First-principles data

Compound, System, Method, Remark, Result
single Sr atom on freestanding 1T-TiS2 monolayer with one S vacancy in the top S layer, at the saddle point for penetration through the sheet, r2SCAN+rVV10, -, h above the central plane of the sheet -1.25 Å; QTAIM charge of Sr 1.51 e; Hirshfeld-partitioned spin magnetization on Sr 0.01 μB; net spin moment 3.99 μB; shortest Sr-S distance 2.66 Å; shortest Sr-Ti distance 3.50 Å
one Cs atom on free-standing monolayer GaS with one S vacancy in the upper face, where it lands from below, r2SCAN+rVV10, this method missed its lab check, h above the central plane of the sheet -5.08 Å
"Ta adatom on monolayer 1H-MoS2 (free-standing, one S vacancy in the upper face) under 2% biaxial tension", at the saddle point for penetration through the sheet, r2SCAN+rVV10, -, h above the central plane of the sheet 0.58 Å; QTAIM charge of Ta 1.32 e; Hirshfeld-partitioned spin magnetization on Ta 0.07 μB; net spin moment 1 μB; shortest Ta-S distance 2.39 Å; shortest Ta-Mo distance 2.46 Å